- TaNb3C2N2 (I4/mmm): PET-OMAD-S (machine-learned potential) bulk modulus B_0 304 GPa
- YSc7In4N12 (I4mm): MACE-MPA-0+D3(BJ) (machine-learned potential) bulk modulus B_0 188 GPa